r2SCAN on HSE06 geometries run on C in Fd-3m, Ru on C's site, charge +1, spin 1/2, about D2d symmetry, nucleus: C with 4 C at 1.54 to 1.56 Å, 2.97 Å from the atom with the most spin, mean of 4 alike (remark: not a gapped ground state in this method; in a test radical the isotropic part was over 25% off the all-electron value) finished: isotropic ¹³C hyperfine coupling constant = -0.66 MHz, axial component b of the carbon-13 hyperfine tensor (A∥ = a + 2b) = 0.73 MHz
DD-PBE0 on HSE06 geometries run on 4H-SiC in P63mc, Mg on Si's site next to Mg on Si's site, 4H polytype, charge -1, spin 3/2, on the hexagonal site of Si and the quasi-cubic site of Si, about C1 symmetry, nucleus: C with 2 Si at 1.80 Å and 2 Mg at 2.07 to 2.09 Å, with the most spin finished: isotropic ¹³C hyperfine coupling constant = 13.8 MHz, axial component b of the carbon-13 hyperfine tensor (A∥ = a + 2b) = 16.8 MHz, Voronoi spin population of the atom = 0.618 electrons